Calculated properties

Task: estimate the r2SCAN+rVV10 result for TMA/GaAs(110) (clean surface) (molecular adsorbate, areal density 0.74 nm⁻²) (remark: this method missed its lab check; counts from the monomer, though the vapour can be largely dimers).
Answer: E$_{ad}$ (negative values indicate attraction to the surface) -1.23 eV

Task: estimate the DFT-PBEsol result for Gd-doped wurtzite AlN with Gd on 16.7% of cation sites ((0001) film, +3% biaxial strain, one Al$_{40}$Gd$_{8}$N$_{48}$ SQS) (remark: not checked against measurements).
Answer: unit-cell edge length a 3.331 angstrom and lattice constant c 4.972 angstrom

Q: What does PW6B95-D3(BJ)//ωB97X-D3(BJ) give for the gas-phase insertion Co(tmeda)Cl2 + SiCl2 → Co(SiCl3)(tmeda)Cl (tmeda: tetramethylethylenediamine) (remark: the same calculation in ωB97M-V missed its lab check on transition metals' reaction enthalpies)?
A: The Δ$_{r}$H(298 K) is -131.3 kJ mol⁻¹.

Task: estimate the harmonic transition-state theory on RPBE//rev-vdW-DF2 result for surface decomposition of CH$_{3}$CH* to CH$_{2}$CH* + H* on the Al termination of Al$_{3}$Ti(110).
Answer: log10 of the forward rate constant in s⁻¹ at 200 °C 0.0, log10 of the forward rate constant in s⁻¹ at 300 °C 2.2, log10 of the forward rate constant in s⁻¹ at 400 °C 3.7 and log10 of the reverse reaction rate per site in s⁻¹ at unit coverages and 300 °C 7.7

Q: What does PBEsol ΔSCF on r2SCAN geometries give for Ge on N's site in β-Si3N4 (P63/m) (charge +1, on the N site with 3 Si at 1.73 Å, atom: Si with 3 N at 1.70 to 1.72 Å and 1 Ge at 2.19 Å, 2.2 Å from the defect) (remark: such values missed their lab check; the frozen core may make Si's shifts 10 to 20% too large)?
A: The binding-energy shift of the Si 2p photoemission peak from its position in the defect-free material is -0.21 eV.

Q: What does r2SCAN+rVV10 give for B-for-Al substitution at the (21-30) 180° domain wall of wurtzite-structure AlN (IDB* inversion domain boundary, kinks every 2½ unit cells, wall step by motion of these kinks, defect charge 0, 1 defect per 82 Å² of wall) (remark: not checked against measurements)?
A: The defect binding energy at the domain wall, where positive values favour binding is 0.217 eV and the absolute difference in defect energy between the two domains is 0.000 eV.

Q: What does transition-state theory on rev-vdW-DF2//r2SCAN+rVV10 give for the reaction GeH4 → GeH3* + H* (with the H going to the surface's O, opening one of the surface's Si-O bonds) on amorphous SiO$_{2}$ after drying, with exposed, strained Si and a free OH coverage of 1.4 per nm² (cell footprint 1.45 nm², gas pressure set to 10 Pa) (remark: this method missed its lab check on sticking probabilities; one patch of a glass that a learned potential made; the slab has a lower form)?
A: The log₁₀ of the net reaction rate per surface site (s⁻¹) at 150 °C, side reactions ignored is -9.2, the log₁₀ of the net reaction rate per surface site (s⁻¹) at 250 °C, side reactions ignored is -7.1, the log₁₀ of the net reaction rate per surface site (s⁻¹) at 350 °C, side reactions ignored is -5.6 and the log₁₀ of the net reaction rate per surface site (s⁻¹) at 450 °C, side reactions ignored is -4.9.

Task: estimate the CCSD(T)//ωB97X-D3(BJ) result for the electron-induced dipolar dissociation of gaseous SiH(OH)$_{2}$ into H⁻ and Si(OH)$_{2}$⁺ (remark: not checked against measurements).
Answer: thermochemical threshold at 0 K 10.12 eV

Task: estimate the RPBE//rev-vdW-DF2 result for Al(CH$_{3}$)ClF(ads) → AlClF(ads) + CH$_{3}$(ads) on mixed-terminated (Al/Ir) IrAl(110) (remark: an earlier saddle may be higher).
Answer: reaction barrier measured from the adsorbed reactant 0.33 eV and transition-state energy referenced to the vapour-phase reactant -0.82 eV

Q: What does DD-PBE0 on HSE06 geometries give for Se on O's site in InGaZnO4 (P2/m) (Ga and Zn ordered in rows, charge +3, spin 1/2, on the O site with 1 Ga and 3 In at a mean 2.15 Å, about C1 symmetry, nucleus: In with 5 O at 2.08 to 2.25 Å and 1 Se at 2.89 Å, 2.89 Å from the atom with the most spin) (remark: this charge is never the stable one)?
A: The ¹¹⁵In nuclear quadrupole coupling constant is 210 MHz and the Voronoi atomic spin population ρ is 0.009 electrons.

Q: What does RPBE//rev-vdW-DF2 give for the dissociation of adsorbed CCC(C)O into adsorbed CCCC and O on Ru(10-11) (remark: not checked against measurements)?
A: The reaction energy relative to isolated adsorbed species, without coadsorbate interactions is -0.15 eV.

Q: What does DFT-HSE06 give for Dy-doped wurtzite GaN with Dy on 33.3% of cation sites (fully relaxed, single Ga$_{32}$Dy$_{16}$N$_{48}$ SQS) (remark: this method missed its lab check; 4f levels left out)?
A: The calculated E$_{g}$ (counting any defect levels) is 2.98 eV.

Task: estimate the harmonic transition-state theory on r2SCAN+rVV10//rev-vdW-DF2 result for the reaction Cu(hfac)2* → Cu(hfac)* + hfac* on Al-terminated θ-CuAl2(001) precovered with 2.7 CH3 per nm² (1.83 nm² cell, hfac: hexafluoroacetylacetonate) (remark: the same calculation in rev-vdW-DF2 missed its lab check on clean surfaces' barriers; the surface itself rearranges; it may split as it lands; the saddle has no imaginary mode on a rigid slab; may be too fast, as any rise to the separated fragments isn't counted).
Answer: log10 of the forward rate constant in s⁻¹ at 200 °C 10.9, log10 of the forward rate constant in s⁻¹ at 300 °C 11.2 and log10 of the forward rate constant in s⁻¹ at 400 °C 11.4

Q: What does rev-vdW-DF2 give for gaseous Zr(C6H10NO2)2(OtBu)2 (C6H10NO2 has SMILES CC([O-])=CC(=O)N(C)C) (from the crystal with space group C2/c, 2 formula units per primitive cell, hypothetical packing copied from the Ti analogue)?
A: The permanent electric dipole moment (μ) is 8.58 D, the lowest ω$_{harm}$ is 12 cm-1 and the average Zr–O bond length is 2.101 angstrom.

Task: estimate the LAK on r2SCAN geometries result for an O atom (bonded to 2 In and 2 Zn; 2.82 Å from the defect) at an O vacancy holding one H (charge +1; as H on metal; the missing O was bonded to 1 In and 3 Zn; nearest metals Zn at 1.9 Å, Zn at 1.9 Å, Zn at 2.5 Å, In at 2.7 Å and In at 3.3 Å) in a-InZnO (In:Zn = 1:3) (remark: such values missed their lab check; a learned potential made the glass; the structure isn't a minimum in HSE06).
Answer: C_Q(¹⁷O) 3.12 MHz

Task: estimate the r2SCAN+rVV10 result for a C atom (bonded to 3 H and In; one of 3 alike) of intact adsorbed InMe3 on hydroxylated α-Al2O3(0001), with 15.3 bridging OH per nm² (coverage 0.73 per nm²).
Answer: r(C-H) 1.09 angstrom, r(C-In) 2.20 angstrom and z coordinate relative to the highest non-hydrogen atom of the slab without adsorbate 2.9 angstrom